{"formula": "MgHf", "sg": "R-3m", "xc": "r²SCAN", "enthalpy of formation [eV/atom]": 0.03}
{"formula": "Au7Cu5", "sg": "C2/m", "xc": "r²SCAN", "avg. Im ε_inter for λ from 800 to 2500 nm": 22}
{"formula": "C22H30MgO10", "sg": "P-1", "xc": "r2SCAN+rVV10", "electron effective mass in a direction tilted 5 degrees from the a axis [m₀]": 2.7, "electron effective mass along a direction 9° from [01−1] [m₀]": 11}
{"formula": "Li4PdZrO6", "sg": "C2", "xc": "r²SCAN", "average QTAIM charge of Li [e]": 0.90, "average QTAIM charge of Pd [e]": 1.38, "average QTAIM charge of Zr [e]": 2.61, "average QTAIM charge of O [e]": -1.27}
{"formula": "Cd2MgSrF8", "sg": "P2/m", "xc": "r²SCAN", "magnitude of the Mg quadrupole coupling constant [MHz]": 2.63, "highest-frequency Mg NQR line [MHz]": 0.729, "cadmium electric field gradient (V_zz) [×10²¹ V/m²]": 5.66, "EFG asymmetry parameter η at the Cd site": 0.39}
{"formula": "Pt3Pd", "sg": "I4/mmm", "xc": "r²SCAN", "bulk modulus [GPa]": 241}
{"formula": "Pd21Sn2P6", "sg": "Fm-3m", "xc": "r²SCAN", "bare intraband plasma frequency ħω_p [eV]": 1.62, "lowest volume plasmon energy E_p [eV]": 16.61, "plasmonic quality factor −ε_1/ε_2 at 633 nm": 0.24, "solar absorptance of an opaque sample [%]": 40, "T_lum (film thickness 10 nm) [%]": 28, "avg. Im ε_inter for λ from 800 to 2500 nm": 57}
{"formula": "Cu3Ni12Mn", "sg": "P4/mmm", "xc": "r²SCAN", "plasma frequency [eV]": 4.95, "root-mean-square Fermi velocity [×10⁵ m/s]": 3.62, "ρλ [×10⁻¹⁶ Ω m²]": 9.69, "lowest free-carrier plasma energy [eV]": 4.75, "highest plasma frequency ω_p in any direction [eV]": 5.04, "figure of merit ρλ along the optimal transport axis [×10⁻¹⁶ Ω m²]": 9.10}